Computed values

According to r2SCAN meta-GGA, Sr2AgSc2Ge2VO12 [C2/c] has a magnetic moment of 0.00 μB per atom.